Computed values

r2SCAN gives the calcium nickel gallium germanide CaNiGa3Ge (I4mm) a Ge 4s orbital occupancy per atom of 1.5, an EF-referenced center of mass of the occupied Ge 4s partial DOS of -8.34 eV, a Ge 4p orbital occupancy per atom of 3.1 and an EF-referenced center of mass of the occupied Ge 4p partial DOS of -2.92 eV.
r2SCAN gives RbCdAsO4 (P21/m) an As 4p orbital occupancy per atom of 1.2, a VBM-referenced center of mass of the occupied As 4p partial DOS of -3.97 eV, an O 2p orbital occupancy per atom of 5.1 and a VBM-referenced center of mass of the occupied O 2p partial DOS of -1.86 eV.
r2SCAN predicts that CaReO4Cl (C2/m) has a Re 5d orbital occupancy per atom of 3.8, a VBM-referenced center of mass of the occupied Re 5d partial DOS of -5.35 eV, an O 2p orbital occupancy per atom of 4.8, a VBM-referenced center of mass of the occupied O 2p partial DOS of -3.20 eV, a Cl 3p orbital occupancy per atom of 5.8 and a VBM-referenced center of mass of the occupied Cl 3p partial DOS of -0.53 eV.
r²SCAN+rVV10 predicts that MnIrSb6 (C2/m) has a Sb 5p orbital occupancy per atom of 3.3 and an EF-referenced center of mass of the occupied Sb 5p partial DOS of -3.43 eV.
r²SCAN+rVV10 gives the cesium barium antimonide CsBaSb (P6_3/mmc) a Sb 5p orbital occupancy per atom of 4.9 and a VBM-referenced center of mass of the occupied Sb 5p partial DOS of -1.25 eV.
r2SCAN gives Pt4AuZn10 intermetallic (R-3m) a Pt 5d orbital occupancy per atom of 9.5, an EF-referenced center of mass of the occupied Pt 5d partial DOS of -3.35 eV, an Au 5d orbital occupancy per atom of 9.8, an EF-referenced center of mass of the occupied Au 5d partial DOS of -5.26 eV, a Zn 3d orbital occupancy per atom of 10 and an EF-referenced center of mass of the occupied Zn 3d partial DOS of -7.26 eV.
r2SCAN predicts that MgTiRh2 intermetallic (Fm-3m) has a Ti 3d orbital occupancy per atom of 2.8, an EF-referenced center of mass of the occupied Ti 3d partial DOS of -2.76 eV, a Rh 4d orbital occupancy per atom of 8.5 and an EF-referenced center of mass of the occupied Rh 4d partial DOS of -3.09 eV.
r2SCAN predicts that the vanadium gold arsenide V6AuAs (Pm-3) has a V 3d orbital occupancy per atom of 4.0, an EF-referenced center of mass of the occupied V 3d partial DOS of -1.59 eV, an Au 5d orbital occupancy per atom of 9.4, an EF-referenced center of mass of the occupied Au 5d partial DOS of -5.96 eV, an As 4s orbital occupancy per atom of 1.6 and an EF-referenced center of mass of the occupied As 4s partial DOS of -12.56 eV.
r2SCAN predicts that CaPt2AlSn (P4/nmm) has a Pt 5d orbital occupancy per atom of 9.1, an EF-referenced center of mass of the occupied Pt 5d partial DOS of -3.80 eV, an Al 3p orbital occupancy per atom of 2.3, an EF-referenced center of mass of the occupied Al 3p partial DOS of -3.55 eV, a Sn 5s orbital occupancy per atom of 1.5 and an EF-referenced center of mass of the occupied Sn 5s partial DOS of -8.10 eV.
r2SCAN predicts that ordered SrIn0.25Al0.75 (Pmm2) has an In 5s orbital occupancy per atom of 1.4, an EF-referenced center of mass of the occupied In 5s partial DOS of -5.30 eV, an In 5p orbital occupancy per atom of 3.0, an EF-referenced center of mass of the occupied In 5p partial DOS of -1.33 eV, an Al 3p orbital occupancy per atom of 2.9 and an EF-referenced center of mass of the occupied Al 3p partial DOS of -1.33 eV.
r2SCAN predicts that Y2Ru2CP2 (C2/m) has an Y 4d orbital occupancy per atom of 2.1, a Ru 4d orbital occupancy per atom of 7.2, an EF-referenced center of mass of the occupied Ru 4d partial DOS of -3.76 eV, a C 2p orbital occupancy per atom of 3.1, an EF-referenced center of mass of the occupied C 2p partial DOS of -4.81 eV and a P 3p orbital occupancy per atom of 3.6.
r2SCAN predicts that La6HgGe2S14 (P3) has a La 5d orbital occupancy per atom of 1.7, a La 4f orbital occupancy per atom of 0.2, a VBM-referenced center of mass of the occupied La 4f partial DOS of -1.47 eV, a Hg 5d orbital occupancy per atom of 9.9, a VBM-referenced center of mass of the occupied Hg 5d partial DOS of -6.38 eV and a Ge 4s orbital occupancy per atom of 1.2.
r2SCAN gives FrZnBP2O8 (P-1) a Zn 3d orbital occupancy per atom of 9.9, a VBM-referenced center of mass of the occupied Zn 3d partial DOS of -3.52 eV, a B 2p orbital occupancy per atom of 1.1, a VBM-referenced center of mass of the occupied B 2p partial DOS of -6.75 eV, a P 3p orbital occupancy per atom of 1.1 and a VBM-referenced center of mass of the occupied P 3p partial DOS of -5.28 eV.
r²SCAN+rVV10 gives C18H18N6O12 (P-1) a C 2p orbital occupancy per atom of 2.6, a VBM-referenced center of mass of the occupied C 2p partial DOS of -4.76 eV, a H 1s orbital occupancy per atom of 0.6, a VBM-referenced center of mass of the occupied H 1s partial DOS of -5.48 eV, an O 2p orbital occupancy per atom of 4.5 and a VBM-referenced center of mass of the occupied O 2p partial DOS of -2.94 eV.
r²SCAN+rVV10 predicts that C8H2Ni2O6 (R3m) has an O 2p orbital occupancy per atom of 4.8 and a VBM-referenced center of mass of the occupied O 2p partial DOS of -4.52 eV.
r2SCAN predicts that RbScSiO4 (P21/m) has a Rb 4p orbital occupancy per atom of 6.0, a VBM-referenced center of mass of the occupied Rb 4p partial DOS of -8.84 eV, a Sc 3d orbital occupancy per atom of 1.2, a VBM-referenced center of mass of the occupied Sc 3d partial DOS of -2.52 eV, a Si 3p orbital occupancy per atom of 0.9 and a VBM-referenced center of mass of the occupied Si 3p partial DOS of -3.70 eV.
r2SCAN predicts that the zirconium nickel aluminum silicide Zr2Ni4AlSi3 (P-4m2) has a Si 3p orbital occupancy per atom of 3.1 and an EF-referenced center of mass of the occupied Si 3p partial DOS of -3.94 eV.
r2SCAN gives Ag3S2Br2 (C2/m) an Ag 4d orbital occupancy per atom of 9.8, an EF-referenced center of mass of the occupied Ag 4d partial DOS of -3.47 eV, a S 3p orbital occupancy per atom of 4.4, an EF-referenced center of mass of the occupied S 3p partial DOS of -4.15 eV, a Br 4p orbital occupancy per atom of 5.6 and an EF-referenced center of mass of the occupied Br 4p partial DOS of -3.16 eV.
r²SCAN+rVV10 predicts that (C4H10N2)(C6H6O2) (P-1) has a C 2p orbital occupancy per atom of 2.8, a VBM-referenced center of mass of the occupied C 2p partial DOS of -5.60 eV, a H 1s orbital occupancy per atom of 0.6, a VBM-referenced center of mass of the occupied H 1s partial DOS of -6.19 eV, an O 2p orbital occupancy per atom of 4.7 and a VBM-referenced center of mass of the occupied O 2p partial DOS of -4.97 eV.
r²SCAN+rVV10 predicts that Ag3TeS3I (R3m) has an Ag 4d orbital occupancy per atom of 9.8, a VBM-referenced center of mass of the occupied Ag 4d partial DOS of -3.21 eV, a Te 5s orbital occupancy per atom of 1.8, a VBM-referenced center of mass of the occupied Te 5s partial DOS of -12.10 eV, a Te 5p orbital occupancy per atom of 3.2 and a S 3p orbital occupancy per atom of 4.7.
r²SCAN+rVV10 predicts that C14H18CuIN4S2 (C2/c) has a N 2p orbital occupancy per atom of 3.5, a VBM-referenced center of mass of the occupied N 2p partial DOS of -5.20 eV, a H 1s orbital occupancy per atom of 0.6, a VBM-referenced center of mass of the occupied H 1s partial DOS of -6.08 eV, a Cu 3d orbital occupancy per atom of 9.7 and a VBM-referenced center of mass of the occupied Cu 3d partial DOS of -0.91 eV.
r²SCAN+U predicts that leningradite (PbCu3V2O8Cl2) has a V 3d orbital occupancy per atom of 2.9, a VBM-referenced center of mass of the occupied V 3d partial DOS of -3.67 eV, an O 2p orbital occupancy per atom of 4.9, a VBM-referenced center of mass of the occupied O 2p partial DOS of -2.98 eV, a Cl 3p orbital occupancy per atom of 5.6 and a VBM-referenced center of mass of the occupied Cl 3p partial DOS of -1.37 eV.
r2SCAN gives Ca2Rh5SiB2 (P4/mbm) a Rh 4d orbital occupancy per atom of 8.4, an EF-referenced center of mass of the occupied Rh 4d partial DOS of -2.97 eV, a Si 3p orbital occupancy per atom of 2.9, an EF-referenced center of mass of the occupied Si 3p partial DOS of -4.05 eV, a B 2p orbital occupancy per atom of 2.5 and an EF-referenced center of mass of the occupied B 2p partial DOS of -4.23 eV.
r2SCAN predicts that Pd3Ag2Au4 (C2/m) has a Pd 4d orbital occupancy per atom of 9.5, an EF-referenced center of mass of the occupied Pd 4d partial DOS of -2.10 eV, an Ag 4d orbital occupancy per atom of 9.8, an EF-referenced center of mass of the occupied Ag 4d partial DOS of -4.40 eV, an Au 5d orbital occupancy per atom of 9.8 and an EF-referenced center of mass of the occupied Au 5d partial DOS of -4.12 eV.